{"formula": "gaseous SnH(SiH3)⁻", "case": "doublet, anion of: hydrido(silyl)tin", "xc": "ωB97X-D3(BJ)", "Hirshfeld charge on the Sn atom [e]": -0.43, "Hirshfeld charge on the lone H on the central Sn [e]": -0.18, "Hirshfeld charge on the silyl ligand [e]": -0.39, "Hirshfeld spin population on the Sn atom": 0.85, "Hirshfeld spin population on the lone H on the central Sn": 0.02, "Hirshfeld spin population on the silyl ligand": 0.13}
{"formula": "gaseous SnCl(OH)3⁺", "case": "doublet, cation of: chlorotrihydroxotin", "xc": "ωB97X-D3(BJ)", "Hirshfeld charge on the Sn atom [e]": 0.92, "Hirshfeld charge on the Cl atom [e]": 0.00, "least positive Hirshfeld charge on one hydroxo ligand [e]": -0.08, "most positive Hirshfeld charge on one hydroxo ligand [e]": 0.08, "Hirshfeld spin population on the Sn atom": 0.00, "Hirshfeld spin population on the Cl atom": -0.01}
{"formula": "gaseous SnClI3⁻", "case": "doublet, anion of: chlorotriiodotin", "xc": "ωB97X-D3(BJ)", "Hirshfeld charge on the Sn atom [e]": 0.24, "Hirshfeld charge on the Cl atom [e]": -0.31, "Hirshfeld charge on each I atom [e]": -0.31, "Hirshfeld spin population on the Sn atom": 0.24, "Hirshfeld spin population on the Cl atom": 0.04, "Hirshfeld spin population on each I atom": 0.24}
{"formula": "gaseous SnF2(NH2)⁺", "case": "singlet, cation of: amidodifluorotin", "xc": "ωB97X-D3(BJ)", "remark": "a structure keeps a stray imaginary mode", "Hirshfeld charge on the Sn atom [e]": 1.22, "Hirshfeld charge on each F atom [e]": -0.17, "Hirshfeld charge on the amido ligand [e]": 0.13}